First-principles data

compound; symmetry; system; theory; remark; highest-frequency Γ mode without LO–TO splitting [1/cm]
monoclinic In2Te5; C2/m; uniaxial [010] strain of +1.5%; HSE06+D3(BJ); without LO-TO splitting; 210
trigonal ZnCdBe2O4; P3m1; -; r²SCAN; without LO-TO splitting; 972
orthorhombic Mo3TaTi2; Cmmm; -; HSE; without LO-TO splitting; 259
tetragonal AlGa3In2P6; P-4m2; -; GFN1-xTB (tight binding); without LO-TO splitting; 388
InHgBi2P2; Pm; -; r²SCAN; without LO-TO splitting; 231
Ca2PbS3; P-3m1; -; r²SCAN; without LO-TO splitting; 305
orthorhombic BiBa4AsO8; Cmmm; uniaxial [100] strain of +1.5%; GGA-PBEsol; without LO-TO splitting; 638
orthorhombic FeGeO3; Pmma; same cell size and shape as CuGeO3; rVV10; without LO-TO splitting; 689